Simulation summary

AM05 gives orthorhombic osmium diboride [Pmmn] (+2% (001) biaxial strain, out-of-plane dimension fixed) an average DOS within approximately ±0.2 eV of the Fermi level of 0.210 states/eV per atom, an energy difference ΔE with respect to the unstrained lattice of 16.32 meV per atom and an average in-plane stress (σ_xx + σ_yy)/2 (tensile > 0) of 13.99 GPa.